DFT results

We ran r2SCAN on nitrogen on the oxygen site complexed with a vacant indium site (N_O–Va_In) in InGaZnO4 in P2/m (Ga and Zn ordered in rows, charge +2, C1 symmetry, local vibrational mode: the highest of 3) (remark: its lab check passed, but had no case like this) and found that its harmonic frequency ω is 1276 cm⁻¹ and its ν̃_harm (¹⁴N → ¹⁵N at the defect's N) is 1254 cm⁻¹.
When an O atom (bonded to 4 In at 2.05 to 2.29 Å) in amorphous In2O3 (melt-quench model no. 3, without defects) is calculated with LAK on r2SCAN geometries (remark: such values missed their lab check; a learned potential made the glass), the ¹⁷O QCC (C_Q) is -1.67 MHz.
When the reaction N-H* + HfCl4 → N-HfCl3* + HCl at a full inhibitor layer of 1,2,4-triazole (bound by triazole + NH2* → C2H2N3* + NH3; 3.4 per nm²), less one molecule per cell, on amorphous Si3N4 with 4.3 NH2 and 4.3 NH per nm² (1.16 nm² cell, gas at 10 Pa) is calculated with transition-state theory on rev-vdW-DF2//r2SCAN+rVV10 (remark: not checked against measurements; an unconfirmed saddle; its edge-sharing tetrahedra may be unusually reactive; one patch of a glass that a learned potential made; the slab has a lower form; with estimated vibrations), the log10 of the surface reaction rate constant relative to the adsorbed state, k in s⁻¹, T = 250 °C is -9.0.
We ran optB86b-vdW on r2SCAN geometries on vacancy-mediated copper diffusion in Ta2N in P-31m (occupying the Ta lattice site, associated with a missing Ta atom) (remark: not checked against measurements) and found that its E_b(solute–vacancy), with E_b > 0 for attraction is 0.14 eV.
When a substitutional nickel impurity (Ni_Si) in c-Si (charge -1, spin 1/2, about Cs symmetry, nucleus: Si with 4 Si at 2.35 to 2.40 Å, 3.64 Å from the atom with the most spin, mean of 4 alike) is calculated with DD-PBE0 on HSE06 geometries (remark: not the lowest state that a search found; the ground state is unsure), the site spin magnetisation (Voronoi-cell integration) is 0.019 electrons.
When the gas-phase reaction Hf(nPr)(NMe2)3 → HfH(NMe2)3 + propene is calculated with PBE0-D3(BJ) (remark: not checked against measurements), the molar enthalpy of reaction, Δ_rH_m, at 298 K is 117.9 kJ mol⁻¹ and the reaction entropy at a temperature of 298 K and a pressure of 1 bar is 168 J/(mol K).
When gas-phase bond cleavage in CF2ClBr⁻ yielding CF2Cl + Br⁻ is calculated with ωB97M-V//ωB97X-D3(BJ) (remark: not checked against measurements), the E_diss at 0 K is 0.53 eV.
We ran r2SCAN on heavily doped Si (Fd-3m) with Te substituting for 1.85% of the host atoms (9.2×10²⁰ cm⁻³) (periodic dopants in the neutral charge state, lattice vectors of the r2SCAN-relaxed undoped host) (remark: not checked against measurements) and found that its theoretical energy gap change attributable purely to doping-induced lattice strain is 0.016 eV.
We ran r2SCAN on r2SCAN+rVV10 geometries on a surface Ni atom (bonded to H, 6 Al and 4 Ni; 0.2 Å below the adsorbate-free surface's top heavy atom; one of 2 alike) beside reacted AsH3 (split into AsH (on Al and Ni) and 2 × H (on Ni)) on bare NiAl(110) (coverage 1.08 per nm²) (remark: other products may be lower) and found that its Bader atomic charge q(Ni) in the electronic ground state is -1.36 e and its QTAIM charge of Ni in the presence of the core hole, including the hole's charge is -0.60 e.
We ran r2SCAN ΔSCF on r2SCAN+rVV10 geometries on a C atom (bonded to 3 C and Ru; one of 2 alike) of intact adsorbed tricarbonyl(2,3-dimethylbutadiene)ruthenium on clean TiN(100) surface (areal coverage of 0.86 per square nanometer) (remark: not checked against measurements) and found that its initial-state part of the C 1s shift (relative to C bonded to 3 C and Ru in gaseous Ru(dmbd)(CO)3, after adding the adsorbate-free surface's work function) is -0.90 eV.
When the etch step CHF3(g) → CHF2 (on 1 Cu) + F (on 3 Cu) (CHF3 breaking its C-F bond) on bare Cu(111) (0.88 nm² cell) is calculated with r2SCAN+rVV10 (remark: not checked against measurements), the pre-reaction adsorption energy, negative for a bound state is -0.22 eV and the energy of reaction, separated reactants to product is 0.05 eV.
When C in-diffusion at Si-terminated PtSi(011) (axes b < a < c, 1.3 C atoms/nm², from its most stable site up to 2.37 Å deep to that 2.37 to 4.73 Å deep) is calculated with BEEF-vdW on rescaled rev-vdW-DF2 geometries (remark: not checked against measurements; a host atom moved far off its site), the overall activation barrier E_a (not ZPE-corrected) is 0.81 eV.
When polar orthorhombic (Pca21) ZrO2 with Ge on 3.12% of the cation sites (stress-free, single Zr31GeO64 special quasirandom structure, collective polarization reversal through the Pbcm intermediate with oxygen crossing the cation planes) is calculated with r2SCAN (remark: the same calculation in r2SCAN+rVV10 missed its lab check; real films switch at far lower fields), the E_c (intrinsic, max. path slope, forward) is 15.5 MV/cm and the intrinsic coercive field for backward switching, from the steepest slope of the energy path is 15.5 MV/cm.
We ran HSE06 on interstitial Au in ZrO2 in P42/nmc (remark: the guest may have taken a host atom's site; this charge state isn't settled) and found that its nearest-neighbour Au–O distance, charge state -1 is 2.40 Å.
When the reaction Hf(NMe2)4 → Hf(NMe2)3* + NMe2* (Hf(NMe2)4 = tetrakis(dimethylamido)hafnium) on bare WC(0001), ending in W (0.88 nm² surface unit cell) is calculated with optB88-vdW//r2SCAN+rVV10 (remark: not checked against measurements), the E(adsorbed products) − E(separated reactants) is -2.90 eV.
When an F atom (bonded to W, and to Ru of the surface; F-W 2.14 Å, F-surface Ru 2.22 Å) of intact adsorbed WF6 on bare Ru(0001) surface (areal coverage of 0.99 per square nanometer) is calculated with r2SCAN+rVV10, the height z (z = 0 at the top heavy atom of the adsorbate-free surface) is 2.1 Å.